Simulation summary

With GGA-PBEsol, we obtain for rhombohedral Ba2BiNbO6 [No. 148] (remark: without LO-TO splitting) a top zone-centre optical mode of 740 1/cm.
Calculations on monoclinic In2TaNbO8 [No. 3] (under biaxial strain of -0.75% in the (010) plane) with GGA-PBEsol (remark: without LO-TO splitting) yield a top zone-centre optical mode of 803 1/cm.
Calculations on Ga4BP5 [I-4m2] with r²SCAN (remark: without LO-TO splitting) yield a top zone-centre optical mode of 638 1/cm.
Calculations on SnSi3Ge6 [Cm] (+2.25% shear strain between [010] and [100]) with HSE (remark: without LO-TO splitting) yield a top zone-centre optical mode of 406 1/cm.